We ran r²SCAN+rVV10 on initially bare Ru(0001), after adsorbing 1.3 Cl per nm² (0.76 nm² cell) and found that its total number of ruptured back bonds in the cell is 0.0. When the reaction Hf* + 4 F* + 3 Sn(acac)2(g) → Hf vacancy + HfF(acac)3(g) + 3 SnF(acac)(g) at a top Hf atom (originally bonded to already come out onto the surface, 6.3 Å from its site, and has 6 F) on fluorinated monoclinic HfO2(-111) surface at a F coverage of 18.3 nm⁻² (rebuilt surface, 1.31 nm² simulation cell) is calculated with HSE06-D3(BJ)//r²SCAN+rVV10 (remark: r2SCAN+rVV10 missed its lab check on which materials etch; the surface has many rebuilt forms, and lower ones may exist; the surface is metastable, as it has a lower form), the overall reaction energy per atom removed is 1.71 eV.